Simulation summary

[HSE06+D3(BJ)] PtNb2S4Se2 in C2/m: calculated energy gap = 0.00 eV
[HSE06+D3] LaFCl2 in P63/mmc, -1.6% biaxial strain in the (0001) plane (remark: doubtful: two programs disagree under rev-vdW-DF2): calculated energy gap = 6.06 eV
[evGW@r2SCAN] MgCdZn4O6 in P3, -3% biaxial strain in the (0001) plane: calculated energy gap = 3.21 eV
[HSE12s] tetragonal Nb5Ge3, +1% biaxial strain in the (100) plane, other dimensions held: calculated energy gap = 0.00 eV [experimental value: unstrained Nb5Ge3 (I4/mcm): band gap 0 eV (a metal, no gap)]
[HSE06] In4AlAs5 in Cm, -1.5% biaxial strain in the (100) plane: calculated energy gap = 0.90 eV
[HSE06] Ag3P11 in Cm: calculated energy gap = 1.50 eV
[TM] spinel silicon nitride, -1.5% biaxial strain in the (111) plane: calculated energy gap = 3.41 eV [experimental value: unstrained Si3N4 (γ, spinel, Fd-3m): band gap 5.05 eV (direct)]
[PBEsol] Ni3In2Se2 in R-3m, +0.5% uniaxial strain along [1-100]: calculated energy gap = 0.00 eV
[HSE06] Sn2Cd3Se2Te3 in Imm2, on the lattice of Sn2Ge3Se2Te3: calculated energy gap = 0.00 eV
[GAM] Mg3Zr2TaZn3Sn3 in P-1, P-1 order with 44% unlike pairs: calculated energy gap = 0.00 eV
[HSE06] SrTiV2O8 in P-3m1: calculated energy gap = 3.81 eV
[OFR2] Nb2Co3Al in P4/mmm, +3% biaxial strain in the (110) plane: calculated energy gap = 0.00 eV